Calculated properties

| Crystal | Symmetry | System | Theory | Average surface stress (f_xx + f_yy)/2 (positive in tension) [N/m] |
|---|---|---|---|---|
| AgCu3F9 | P21/m | (001) surface, ending in 2 F over Ag | r²SCAN | 0.3 |
| K2MoO3S | C2/m | (100) surface, ending in K over O | r²SCAN | -0.1 |
| (001) monoclinic IrCoCa₂O₆ surface | P2₁/c, no. 14 | terminated by a half layer of Ca₂O₂ over 2 O, CoIr, 2 O, Ca₂O₂ and 2 O | r2SCAN+U | 1.2 |
| (110) cubic SnTa₆Sb surface | Pm3̄, no. 200 | terminated by a half layer of SnSb over 2 Ta | r²SCAN | 3.3 |
| Y3Ni4Al2 | C2/m | (010) surface, ending in Y3Ni4Al2 over Y3Ni4Al2 | r²SCAN | 1.2 |
| (110) tetragonal Ag₂Mg₄Sr surface | P4₂/mnm, no. 136 | terminated by Ag (out of Mg₂Ag) over 2 Mg (out of Mg₂Ag) and 2 Mg | r²SCAN | 0.1 |
| (001) monoclinic FePSe surface | P2₁/c, no. 14 | terminated by P over Se | r²SCAN | -1.0 |
| ZrNi4As2 | P42/mnm | (100) surface, ending in As over Ni | r²SCAN | 1.9 |
| AlIrO4 | Cmmm | (100) surface, ending in O over AlIrO2 | r²SCAN | 2.9 |
| (100) orthorhombic Sn₂RuLa₅ surface | Pbam, no. 55 | terminated by La over La and Sn | r²SCAN | 0.8 |
| (001) orthorhombic SnGeTe₂ surface | Pnma, no. 62 | terminated by Sn over Te | r2SCAN+rVV10 | 0.4 |
| (010) orthorhombic ZnBaCl₄ surface | Pbcn, no. 60 | terminated by 2 Cl over Zn | r2SCAN+rVV10 | 0.4 |
| ScZr6In | P4/mmm | (101) surface, ending in half a plane of ZrIn over 2 Zr | r²SCAN | 1.3 |
| (101) tetragonal Pb₂KBr₅ surface | I4/mcm, no. 140 | terminated by a half layer of Br over Br and Pb | r2SCAN+rVV10 | 0.2 |
| (001) orthorhombic Al₅Co₆Si surface | Cmmm, no. 65 | terminated by a half layer of Al over 3 Co | r²SCAN | 3.3 |
| (010) orthorhombic Sr₆Ge₅N₂ surface | Pmmn, no. 59 | terminated by Ge over Sr, Sr, Ge and N | r²SCAN | 0.2 |